{"formula": "Ba2Pd", "sg": "#139", "xc": "MACE-MPA-0 (machine-learned potential)", "elastic stiffness coefficient c44 [GPa]": 4.73, "Voigt-Reuss-Hill Poisson ratio ν_VRH": 0.289, "polycrystalline P-wave velocity [km/s]": 2.298, "polycrystalline shear wave velocity [km/s]": 1.252, "θ_D^el [K]": 120.1}
{"formula": "MgInAlTe4", "sg": "#82", "xc": "PET-OMat-S (machine-learned potential)", "elastic stiffness coefficient c44 [GPa]": 17.99, "Voigt-Reuss-Hill Poisson ratio ν_VRH": 0.254, "polycrystalline P-wave velocity [km/s]": 2.964, "polycrystalline shear wave velocity [km/s]": 1.702, "θ_D^el [K]": 172.1}
{"formula": "Co2TiSi2", "sg": "#139", "xc": "PET-OMat-S (machine-learned potential)", "elastic stiffness coefficient c44 [GPa]": 70.11, "Voigt-Reuss-Hill Poisson ratio ν_VRH": 0.312, "polycrystalline P-wave velocity [km/s]": 6.907, "polycrystalline shear wave velocity [km/s]": 3.607, "θ_D^el [K]": 512.9}
{"formula": "Ba2SrIn4O9", "sg": "#155", "xc": "DFT-PBEsol", "elastic stiffness coefficient c44 [GPa]": 24.47, "ω_max(Γ) of the simulation cell [1/cm]": 627.5, "Voigt-Reuss-Hill Poisson ratio ν_VRH": 0.340, "polycrystalline P-wave velocity [km/s]": 5.069, "polycrystalline shear wave velocity [km/s]": 2.494, "θ_D^el [K]": 337.6}